compound & symmetry & case & theory & result \\
\hline
Sc3Ag2Zn2 & I4/mmm & (112) surface & r²SCAN & surface formation energy 1.4 J m⁻² \\
monoclinic gallium molybdate & P2/c, #13 & - & r2SCAN+U & bulk modulus B$_{0}$ 137 GPa \\